Simulation summary

[hybrid DFT (HSE06)] zinc-blende GaAs (space group F-43m, No. 216), Ta interstitial (remark: a lower state may be missing; spin-orbit coupling matters here, and is left out; less sure for a partly filled d or f shell; this method missed its lab check): trap level E_t − E_v (+2/+1) = 0.90 eV, trap depth E_c − E_t (+2/+1) = 0.45 eV, trap level E_t − E_v (+1/0) = 1.28 eV, trap depth E_c − E_t (+1/0) = 0.08 eV
[ωB97M-V//ωB97X-D3(BJ)] ionizing electron–BCl2(OH) collision in the gas phase that yields the BCl2 cation, a neutral OH fragment and 2 free electrons (remark: not checked against measurements): thermochemical reaction threshold ΔE(0 K) = 13.57 eV
[optB88-vdW//rev-vdW-DF2] Br adatom on Al/Sc-terminated Al3Sc(111) (remark: the same calculation in rev-vdW-DF2 missed its lab check): adsorption energy ΔE_ads (exothermic negative) = -3.55 eV, reaction energy of formation from gaseous HBr and gaseous H2 = -1.93 eV
[HISS] interstitial H in amorphous In-Zn oxide (In:Zn = 5:1), 174-atom sample no. 2 (remark: a learned potential made the glass; the activation energy is too high, to judge by measurements): long-range diffusion barrier relative to the most stable site, q = +1 = 1.27 eV
[r2SCAN+rVV10] clean NiAl(110), Cl atom (bonded to W) of intact adsorbed WCl5, areal coverage of 1.08 per square nanometer: chlorine–tungsten bond length = 2.35 Å, height h above the top non-H atom of the adsorbate-free slab = 4.6 Å
[r2SCAN ΔSCF on r2SCAN+rVV10 geometries] Ir(111), with a quarter layer of O in fcc hollows (2×2), surface Ir atom (bonded to 9 Ir, and to Al of the adsorbate; 1.2 Å below the adsorbate-free surface's top heavy atom) beside reacted AlMe2(OiPr) (split into C4H10AlO (on Ir and O) and CH3 (on O)), coverage 0.98 per nm² (remark: its lab check passed, but had no case like this; other products may be lower): Ir 4f7/2 BE (vs. E_F, one-point calibration to experiment) = 60.10 eV, ΔBE(Ir 4f7/2) vs. the substrate peak = -0.71 eV, Ir 4f7/2 core-level shift excluding final-state screening, relative to the same line of the substrate = -0.82 eV, final-state contribution to the Ir 4f7/2 core-level shift relative to the substrate peak = 0.11 eV
[LAK ΔSCF on r2SCAN geometries] InGaZnO4 with an amorphous structure, In atom (with a share of the trapped electrons; neighbours O at 2.08, 2.10 and 2.11 Å; nearest metal In at 2.95 Å; 6.15 Å from the defect) at an O vacancy holding one H (charge -1; as H on metal; the missing O was bonded to 3 In; nearest metals In at 1.9 Å, In at 2.0 Å, In at 2.2 Å, Zn at 3.0 Å and In at 3.1 Å) (remark: not checked against measurements; a learned potential made the glass; it may ionize in a larger cell; metals trap two of the electrons, and in HSE06 such forms are almost never as stable as charge +1; without the cell's charged background, about 0.2 eV higher per unit of positive charge): In 3d chemical shift in binding energy, referenced to the average of all In sites in the defect-free film = -0.51 eV
[transition-state theory on HSE06-D3(BJ)//r2SCAN+rVV10] a-SiO2 with a surface OH coverage of 4.1 per nm², reaction O-H* + Ru(EtCp)(dmpd) → O-Ru(EtCp)* + Hdmpd (Ru(EtCp)(dmpd) = (2,4-dimethylpentadienyl)(ethylcyclopentadienyl)ruthenium) at a full inhibitor layer of (dimethylamino)trimethylsilane (bound by SiMe3(NMe2) + H* → SiC3H9* + C2H7N; 2.8 per nm²), supercell area 1.45 nm², p_gas = 10 Pa (remark: not checked against measurements; from a constrained structure, not a true saddle; one patch of a glass that a learned potential made; the slab has a lower form; with estimated vibrations): log10 of the net rate per site in s⁻¹ at 150 °C, ignoring competing reactions = -29.9, log10 of the net rate per site in s⁻¹ at 250 °C, ignoring competing reactions = -24.5, log10 of the net rate per site in s⁻¹ at 350 °C, ignoring competing reactions = -20.8
[HSE06 (relaxed in HSE06)] interstitial O in amorphous Ga-Zn oxide (Ga:Zn = 5:1), at a site where it rests at charge 0 as a peroxide ion, with O bonded to Ga at 1.89 Å, and O bonded to Ga at 1.93 Å, Ga at 1.96 Å, Fermi level at the conduction band minimum, against ½O2 (remark: a learned potential made the glass; not checked against measurements, and a related check on crystals missed; one site in one model): defect formation energy, q = 0 = 0.93 eV, defect formation energy, q = -1 = 0.18 eV, defect formation energy, q = -2 = -1.71 eV
[rev-vdW-DF2 on r2SCAN+rVV10 geometries] borophosphosilicate glass (BPSG) with 3 B and 2 P atoms per 14 Si atoms (Si28B6P4O75 cell), reaction Si-O + NH3 → Si-NH2 + H-O of one molecule with one Si-O bond, at one Si–O–P site with a 137° angle, chosen for a low-energy product, scissile bond 1.65 Å, 4 O on the attacked Si, 1 P and 1 Si on the leaving O (remark: not checked against measurements; the glass is a bond-switching model): energy of the pre-reaction complex relative to the gas-phase molecule and the bare glass = -0.18 eV
[RPBE + dilute-defect thermodynamics] Al6Re (space group Cmcm, No. 63), Al on the Re site (remark: not checked against measurements): effective formation energy at 300 °C in the stoichiometric crystal = 1.17 eV, E_f^eff (300 °C, 0.2 at.% excess Al) = -0.01 eV, E_f^eff (300 °C, 0.2 at.% excess Re) = 3.00 eV
[detailed balance with unit sticking on r2SCAN+rVV10//rev-vdW-DF2] MoI4(ads) on Mo3Si(110) with Si termination (remark: the same calculation in rev-vdW-DF2 missed its lab check on binding energies): log₁₀ of the desorption rate coefficient in s⁻¹ at 200 °C = -20.8, log₁₀ of the desorption rate coefficient in s⁻¹ at 300 °C = -14.0, log₁₀ of the desorption rate coefficient in s⁻¹ at 400 °C = -9.2